Crystal & Symmetry & Functional & Theoretical E_gap [eV] \\
\hline
CdSbS2Br & C2/m & HSE06 & 2.29 \\